Computed values

According to DFT (r2SCAN), a substitutionally disordered alloy of Sr0.476Ba0.524TiO3 [Pm-3m] (remark: The cell didn't keep the structure that is given, since the atoms of one kind of site moved 0.11 Å together, so its values are those of a distorted form) has an enthalpy of formation of -3.42 eV/atom.
According to DFT (r2SCAN), a random alloy of Co2Fe0.5Ti0.5Ga [Fm-3m] has an enthalpy of formation of -0.36 eV/atom.
According to DFT (r2SCAN), a substitutionally disordered alloy of Ru0.75Re0.25 [P63/mmc] has an enthalpy of formation of -0.05 eV/atom.
According to DFT (r2SCAN), a substitutionally disordered alloy of GaP0.923N0.077 [F-43m] has an enthalpy of formation of -0.49 eV/atom.
At the DFT (r2SCAN) level, a substitutionally disordered alloy of Li0.5Ag0.5TaO3 [R3c] shows an enthalpy of formation of -2.56 eV/atom.
According to DFT (r2SCAN), a substitutionally disordered alloy of ScV0.75P0.25O4 [I41/amd] has an enthalpy of formation of -3.14 eV/atom.
According to r2SCAN+U, β-CrPO4 [Cmcm] has an enthalpy of formation of -2.47 eV/atom.
At the r2SCAN+rVV10 level, ordered BaGa0.5Al0.5 [R3m] shows an enthalpy of formation of -0.38 eV/atom.